At the r2SCAN level, trigonal YNb₃C₃ [No. 164] shows a total magnetic moment per atom of 0.00 μB per atom. According to r2SCAN, Sc2MgFeRh2 [P-3m1] has a max. atomic moment of 2.38 Bohr magnetons, a magnetic polarization J of 0.00 T, an abs((N_↑ − N_↓)/(N_↑ + N_↓)) at E_F of 0.00 % and an energy gain of the FM state over the most stable alternative spin configuration of -35 meV per magnetic atom. At the PBEsol+DMFT at 600 K level, monoclinic NiSiB₂O₆ [No. 15] (double counting: following, bands: pbesol, kelvin: 600) shows a magnetic-ion contribution to the states at the poorer edge of the DMFT gap (0 if there is no gap or a wide band sets it) of 85 %. At the r2SCAN+rVV10 level, monoclinic Ag₂RhSiSe₅ [No. 4] shows a heat of formation of -0.33 eV atom⁻¹. At the r2SCAN level, the (001) tetragonal Co₂Pd₅AlS₂ surface [No. 139] shows an E_surf of 0.84 J m⁻². At the r2SCAN level, tetragonal Ti₂B [No. 140] shows a compression modulus of 166 GPa. According to r2SCAN, cubic WN₂ [No. 224] has a total magnetic moment per atom of 0.00 μB per atom. At the r2SCAN+U level, Mg2ZrO4 [P4122] shows a total magnetic moment per atom of 0.00 μB per atom. At the r2SCAN level, tetragonal NaCa₃Mn₈Si₈ [No. 123] shows a shear modulus G of 54 GPa and a Young's modulus of 128 GPa. At the HSE06 level, tetragonal CaMgTe₂ [No. 122] shows a heat of formation of -1.30 eV atom⁻¹. According to r2SCAN, monoclinic Li₄Cu₅O₁₀ [No. 12] has a max. atomic moment of 0.30 Bohr magnetons, a magnetic polarization J of 0.00 T and an energy gain of the FM state over the most stable alternative spin configuration of -2.1 meV per magnetic atom. According to r2SCAN, cubic Sr₃SnOS₄ [No. 205] has a total magnetic moment per atom of 0.00 μB per atom.